Simulation summary

compound; space group; case; functional; result
barium aluminum tantalate (Ba2AlTaO6); #186; -; HSE06; "calculated smallest direct band-gap energy E_g,dir 4.98 eV; calculated SOC-corrected band gap 4.96 eV; D_calc 7.12 g/cm³; energy relative to competing phases 42 meV/atom"
Cs2InRhTe2Se2; #166; temperature: 300, doping: 20; r2SCAN; "N_v*K* for electrons (n = 10²⁰ cm⁻³, T = 300 K) 3.6; n-type power factor anisotropy at room temperature (best-axis peak over worst-axis value at the same doping) 17.9; Fermi surface complexity factor at room temperature for a hole concentration of 10²⁰ cm⁻³ 0.5; p-type power factor anisotropy at room temperature (best-axis peak over worst-axis value at the same doping) 68.0"
trihafnium tetranitride (Hf3N4); #62; -; PBEsol; "rigidity modulus 131 GPa; E 333 GPa"
Sr3IrO6; #14; -; a learned potential, on slabs that it relaxed and DFT didn't; "area-weighted surface energy of the Wulff shape (MLIP-relaxed slabs, no DFT relaxation) 1.15 J m⁻²; area fraction of the dominant facet family in the Wulff shape (MLIP-relaxed slabs, no DFT relaxation) 29 %; flatness of the equilibrium crystal shape from slabs relaxed with a machine-learning potential rather than DFT 1.01; elongation of the Wulff construction from slabs optimized with a machine learning interatomic potential but not with DFT 1.08; Wulff particle sphericity Ψ (surface slabs relaxed by a machine-learning force field, not DFT) 0.95"